Crystal  Case  Method  Remark  Indium 3d core-level binding energy minus its mean value in the film without defects [eV]
low-density a-InGaZnO4 model with ρ = 5.53 g·cm⁻³  In atom (neighbours O at 2.08, 2.12, 2.15, 2.22 and 2.31 Å; H at 1.91 Å; nearest metal Zn at 3.12 Å; 1.91 Å from the defect) at an O vacancy holding two H (charge +2; as one H on metal and a hydroxyl; the missing O was bonded to 4 In; nearest metals In at 2.3 Å, In at 2.3 Å, In at 2.3 Å, In at 2.6 Å and Ga at 3.6 Å)  LAK ΔSCF on r²SCAN geometries  not checked against measurements; a learned potential made the glass; without the cell's charged background, about 0.2 eV higher per unit of positive charge  0.23